Computed values

Compound	Space group	Functional	Result
indium tin oxide In2SnO5	Cmcm, No. 63	r2SCAN shifted to the HSE06 gap	refractive index at long wavelengths 1.90; electronic permittivity 3.59; refractive index at 589 nm 1.94; birefringence at long wavelengths 0.039; birefringence at 589 nm 0.042; Abbe number 24
RhIrCu	P63mc	r2SCAN	colour CIELAB (L*) 87; colour CIELAB (a*) 1; colour CIELAB (b*) 1; colour CIELAB (C*) 2